Formula & Space group & expt. & Functional & Remark & Net moment [μB per atom] \\
\hline
K2Li4Lu4O9 & C2/m & - & hybrid DFT (HSE06) & - & 0.00 \\
MgZr4C5 & I4/m & - & DFT (r2SCAN) & the magnetic order is undecided & 0.04 \\
Fe2CoGa & F-43m & Fe2CoGa (L2_1, Fm-3m): saturation moment per atom 1.27 μB & OFR2 & - & 1.34 \\
AlGeSi2Te & R-3m & - & r2SCAN+rVV10 & - & 0.00 \\
K2Ba6Cd7Sn9Ge30 & R3 & - & r2SCAN+rVV10 & - & 0.00 \\
KNaLaAg(BO3)2 & P2_1/c & - & DFT (r2SCAN) & - & 0.00 \\
Ra2LuTaO6 & P-3m1 & - & PBE0 & - & 0.00 \\
Mg3HgPo4 & Pmn2_1 & - & r2SCAN+rVV10 & - & 0.00 \\
In5F12 & Im-3 & - & r2SCAN+rVV10 & - & 0.00 \\
VReS4 & Pmma & - & r2SCAN+rVV10 & - & 0.00 \\
SbSe2 & P-3m1 & - & r2SCAN+rVV10 & - & 0.00 \\
HgCd3InTe5I & R3c & - & hybrid DFT (HSE06) & - & 0.00 \\
Mg4PdCu & I422 & - & DFT (r2SCAN) & - & 0.00 \\
GaSbTe & R-3m & - & r2SCAN+rVV10 & - & 0.00 \\
CsAlTiO4 & Pna2_1 & - & r2SCAN+rVV10 & - & 0.00 \\
InSn & P6_3/mmc & - & DFT (r2SCAN) & - & 0.00 \\